Calculated properties

Crystal; Symmetry; Case; Method; Remark; Result
BaZn2O3; Immm; -; DFT (PBEsol); without LO-TO splitting; top zone-centre optical mode 550 cm^-1
MoVCu2Ge4; P4mm; -; DFT (PBEsol); -; "D(E) averaged from about 0.2 eV below to about 0.2 eV above EF 0.457 states/eV per atom; G_VRH 72.54 GPa; E_VRH 188.7 GPa; C11 233.5 GPa; C12 142.3 GPa; C13 116.0 GPa"
As2 Ba2 O1 Pb2; I4/mmm; -; r2SCAN meta-GGA; -; D(E) averaged from about 0.2 eV below to about 0.2 eV above EF 0.098 states/eV per atom
Ga3AlP2Sb2; Cmm2; +4.5% uniaxial strain along [001]; BLYP; -; calculated band-gap energy 0.00 eV
Rb4SeTe; R-3m; -3.6% biaxial strain in the (11-20) plane, other dimensions held; HSE06 hybrid DFT; -; calculated band-gap energy 2.69 eV
Mg1 Mo2 O4; Fd-3m; under an applied pressure of 9 GPa; HSE06 hybrid DFT; without LO-TO splitting; top zone-centre optical mode 812 cm^-1
YInCu; I4mm; -; HSE06 hybrid DFT; -; formation energy from the elements -0.30 eV/atom
Ag1 Au1 Na2 Te2; P-6m2; -; DFT (PBEsol); -; formation energy from the elements -0.48 eV/atom